tetragonal Mg4CsAsP2 in P4/mmm
functional: r2SCAN+rVV10
minimum Mg–P interatomic distance: 2.52 Å
minimum Mg–As interatomic distance: 2.77 Å
minimum Cs–P interatomic distance: 3.90 Å

orthorhombic AlScLi2S4 in Imma
functional: r2SCAN
minimum Al–S interatomic distance: 2.45 Å
minimum Sc–S interatomic distance: 2.56 Å
minimum Li–S interatomic distance: 2.57 Å

tetragonal RhNiCeAs2 in P4/nmm
functional: r2SCAN
minimum Ni–As interatomic distance: 2.44 Å
minimum Rh–As interatomic distance: 2.44 Å
minimum Ce–Ni interatomic distance: 3.17 Å

triclinic MnC6O6N2H6S2F6 in P-1
functional: r2SCAN+U+rVV10
minimum C–H interatomic distance: 1.09 Å
minimum C–N interatomic distance: 1.15 Å
minimum C–F interatomic distance: 1.33 Å
minimum O–S interatomic distance: 1.44 Å
minimum Mn–O interatomic distance: 2.17 Å

orthorhombic PdMn2N in Pmmn
functional: r2SCAN
minimum Mn–N interatomic distance: 2.02 Å
minimum Mn–Pd interatomic distance: 2.67 Å

orthorhombic AgCeRaSe3 in Cmcm
functional: r2SCAN+rVV10
minimum Ag–Se interatomic distance: 2.63 Å
minimum Ce–Se interatomic distance: 2.96 Å
minimum Ra–Se interatomic distance: 3.32 Å

Co2AgZn9 in P4/mmm
functional: r2SCAN
minimum Co–Zn interatomic distance: 2.55 Å
NN Zn–Zn separation: 2.57 Å
minimum Ag–Zn interatomic distance: 2.69 Å

monoclinic Pd2Sr5 in C2/c
functional: r2SCAN
minimum Sr–Pd interatomic distance: 3.07 Å

orthorhombic CuAgAs2Se4 in Fmm2
functional: r2SCAN+rVV10
minimum Cu–Se interatomic distance: 2.43 Å
minimum As–Se interatomic distance: 2.54 Å
minimum Ag–Se interatomic distance: 2.69 Å

tetragonal In2AuPdBa in P4/nmm
functional: r2SCAN
minimum Pd–In interatomic distance: 2.69 Å
minimum Au–In interatomic distance: 2.79 Å
minimum Ba–Pd interatomic distance: 3.56 Å

triclinic RuAs4 in P-1
functional: r2SCAN
NN As–As separation: 2.40 Å
minimum Ru–As interatomic distance: 2.43 Å

hexagonal NaCs2Sb in P63/mmc
functional: r2SCAN+rVV10
minimum Na–Sb interatomic distance: 3.33 Å
minimum Cs–Sb interatomic distance: 3.90 Å

trigonal Ga2ZnLa3 in P-3m1
functional: r2SCAN
minimum La–Ga interatomic distance: 3.21 Å
minimum La–Zn interatomic distance: 3.25 Å

tetragonal Ba2OF2 in P42/mcm
functional: r2SCAN
minimum Ba–O interatomic distance: 2.46 Å
minimum Ba–F interatomic distance: 2.75 Å

monoclinic RhCo2Br8 in C2/m
functional: r2SCAN+U+rVV10
minimum Co–Br interatomic distance: 2.34 Å
minimum Rh–Br interatomic distance: 2.47 Å

monoclinic Zn6AuNi in C2/m
functional: r2SCAN
minimum Ni–Zn interatomic distance: 2.45 Å
NN Zn–Zn separation: 2.58 Å
minimum Au–Zn interatomic distance: 2.62 Å